Simulation summary

compound	symmetry	case	method	calculated energy gap [eV]
Li₄Ba₂CaSi₂N₆	#12	-	HSE06	2.95
Cs₂LuYSi₂S₈	#1	-	HSE06	3.98
Y₂MgGeO₆	#26	-	r2SCAN	3.28
ScCuSb	#216	-	r2SCAN	0.00
LiMg₂RhF₈	#113	-	r2SCAN	2.58
Li₃Pd₂H₃	#194	-	r2SCAN	0.00
Rb9ScRh8Sn12O42	P-1	-	HSE06	3.24
Ca₇SnNb₈F₄₈	#8	-	r2SCANh	1.52
LiHg₂InS₄	#82	-	DD-r2SCANH with spin-orbit coupling	2.19
Ba₄Sb₂Te	#122	-	r2SCAN+rVV10	1.30
YAg₅Te₄	#13	-	r2SCAN+rVV10	0.89
LuCuSe2	Pnma	-	HSE06	2.24
petedunnite (CaZnSi₂O₆)	#15	-	HSE06	6.18
ThTiO₄	#88	-	DD-r2SCANH with spin-orbit coupling	6.09
CuInMo2O8	P-1	-	DD-r2SCANH with spin-orbit coupling	4.18
FrRb11(OCN)12	C2	-	r2SCANh	5.94
ordered Ga₀.₅Al₀.₅N	#26	-	an optimally tuned hybrid with spin-orbit coupling	5.00
La₄Bi₂MgO₄	#64	-	r2SCAN	0.57
Li2SrCu2N2	P4/mbm	-	HSE06	0.44
Pb₂Y₄N₃	#166	-	r2SCAN	0.00
Sr₂P₇Br	#198	-	DD-r2SCANH with spin-orbit coupling	3.24
CsPd₂Rh₂O₈	#63	-	r2SCAN	0.00
La₂ZnO₄	#138	-	HSE06	3.13
Ag₃Mg₄In₂AlS₁₀	#5	-	HSE06	2.43
AuInO₂	#63	-	HSE06	0.92
HgTiO₃	#14	-	HSE06	3.98
Cd₂ZnGaSbTe₃	#31	start: r²SCAN	GW (G0W0@r2SCAN)	1.45
Gd3Al4SiO11N	F222	-	HSE06	3.84
Bi11MnO11(SO3)6F	P1	-	r2SCAN	2.39
Y₁₁Ga₂₀AsO₄₈	#1	-	r2SCANh	4.46
AlIrCl₆	#5	-	DD-r2SCANH with spin-orbit coupling	4.95
GaAlW₃O₁₂	#198	-	HSE06	6.15